First-principles data

formula, symmetry, case, method, remark, ΔV per Hf atom vs. the undoped host [Å3]
TiN, Fm-3m, "ordered substitutional alloy with Hf occupying 1/8 of the Ti sites, neutral Ti7HfN8 cell of symmetry Fm-3m", DFT-r2SCAN, good to about 1 Å³, 4.9